First-principles data

Calculations on a cubic BaLaMgRuO₆(110) slab [F4̄3m] with r²SCAN (remark: may be polar) yield a surface energy σ of 2.58 J m⁻².